crystal  space group  method  B0 [GPa]
LaMg4Ge3  P4/mmm  r²SCAN  61